At the r2SCAN with HSE06 band edges level, the v(Ga) defect in AlGaZnO₄ (No. 74) (in the growth that favours it most) shows a formation energy for E_F in the middle of the band gap of 4.26 eV.
According to r2SCAN with HSE06 band edges, As on S's site in BiGa2S4 (P4/nnc) (in the growth that favours it most) has a formation energy for E_F in the middle of the band gap of 0.65 eV.
At the r2SCAN with HSE06 band edges level, the Bi(Sb) defect in BiAg₂SbSe₄ (No. 74) (in the growth that favours it most) (remark: Its formation energy is below zero at every Fermi level, so either the crystal takes up this defect in bulk, or a competing phase that would limit it isn't listed) shows a formation energy for E_F in the middle of the band gap of -0.13 eV.
According to r2SCAN+rVV10 with HSE06 band edges, Si on Al's site in Sr2AlGeP (P21/m) (in the growth that favours it most) has a formation energy for E_F in the middle of the band gap of 0.52 eV.
According to r2SCAN+rVV10 with HSE06 band edges, the C(Sb) defect in anti-Ruddlesden-Popper Ca₄Sb₂O (in the growth that favours it most) has a formation energy for E_F in the middle of the band gap of 2.48 eV.
At the r2SCAN with HSE06 band edges level, interstitial P in GaAl2P3 (Cc) (in the growth that favours it most) shows a formation energy for E_F in the middle of the band gap of 3.60 eV.
According to r2SCAN with HSE06 band edges, the N(As) defect in skutterudite cobalt triarsenide (in the growth that favours it most) has a formation energy for E_F in the middle of the band gap of 3.74 eV.
At the r2SCAN with HSE06 band edges level, Tm on Mg's site in MgGa2SiAs4 (I-42m) (in the growth that favours it most) shows a formation energy for E_F in the middle of the band gap of 1.96 eV.
According to r2SCAN with HSE06 band edges, the v(O) defect in ordered PbZr₀.₇₅Ti₀.₂₅O₃ (No. 107) (site 8d at 0.24 0 0.82, in the growth that favours it most) (remark: further charges may be stable; The perfect crystal gains by a distortion that a defect or a carrier set off in the larger supercell, so it is probably unstable at 0 K, and these numbers are for the undistorted form) has a formation energy for E_F in the middle of the band gap of 0.21 eV.
At the r2SCAN with HSE06 band edges level, Cu vacancy in Cu2Al2TeS3 (C2) (in the growth that favours it most) shows a formation energy for E_F in the middle of the band gap of -0.03 eV.
According to r2SCAN with HSE06 band edges, the Sr(Ag) defect in keutschite (Cu₂AgAsS₄) (in the growth that favours it most) has a formation energy for E_F in the middle of the band gap of 1.44 eV.
According to r2SCAN with HSE06 band edges, N on Se's site in BiCuPdSe3 (P212121) (site 4a at 0.23 0.63 0.91, in the growth that favours it most) has a formation energy for E_F in the middle of the band gap of 3.37 eV.
At the r2SCAN with HSE06 band edges level, the Ga(In) defect in ordered In₀.₂₅Ga₀.₇₅N (No. 8) (in equilibrium with the phases into which the crystal would decompose) (remark: Its formation energy is below zero at every Fermi level, so either the crystal takes up this defect in bulk, or a competing phase that would limit it isn't listed) shows a formation energy for E_F in the middle of the band gap of -0.46 eV.
At the r2SCAN with HSE06 band edges level, the Liᵢ defect in CrVO4-type indium(III) phosphate (in the growth that favours it most) (remark: further charges may be stable) shows a formation energy for E_F in the middle of the band gap of -0.70 eV.
According to r2SCAN+rVV10 with HSE06 band edges, the Mn(Al) defect in Al₂SiTe (No. 122) (in the growth that favours it most) (remark: further charges may be stable) has a formation energy for E_F in the middle of the band gap of 1.83 eV.
At the r2SCAN with HSE06 band edges level, the v(Ag) defect in AgLa₃SiS₇ (No. 173) (in the growth that favours it most) shows a formation energy for E_F in the middle of the band gap of -0.03 eV.
According to r2SCAN with HSE06 band edges, the Sm(Ca) defect in Al₁₄Ca₁₁O₃₂ (No. 5) (site 4c at 0.13 0.36 0.39, in the growth that favours it most) has a formation energy for E_F in the middle of the band gap of -1.24 eV.
At the r2SCAN with HSE06 band edges level, S on Se's site in Mg2SeS (R-3m) (in the growth that favours it most) shows a formation energy for E_F in the middle of the band gap of 0.08 eV.
According to r2SCAN+rVV10 with HSE06 band edges, the Sn(Sb) defect in wurtzite indium(III) antimonide (No. 186) (in the growth that favours it most) has a formation energy for E_F in the middle of the band gap of 0.39 eV.
At the r2SCAN with HSE06 band edges level, the Li(Be) defect in SnBeAsP (No. 24) (in the growth that favours it most) shows a formation energy for E_F in the middle of the band gap of 0.73 eV.
At the r2SCAN+rVV10 with HSE06 band edges level, the S(N) defect in β-zirconium nitride bromide (in the growth that favours it most) shows a formation energy for E_F in the middle of the band gap of 1.15 eV.
According to r2SCAN with HSE06 band edges, Li on Be's site in BaBe2Si2O7 (Pmn21) (in the growth that favours it most) has a formation energy for E_F in the middle of the band gap of -0.24 eV.
At the r2SCAN with HSE06 band edges level, the Al(Te) defect in gamma-tellurium dioxide (in the growth that favours it most) (remark: further charges may be stable) shows a formation energy for E_F in the middle of the band gap of 1.52 eV.
At the r2SCAN with HSE06 band edges level, the Cl(O) defect in monoclinic lanthanum tantalate (No. 14) (site 4e at 0.45 0.08 0.79, in the growth that favours it most) (remark: further charges may be stable) shows a formation energy for E_F in the middle of the band gap of 0.35 eV.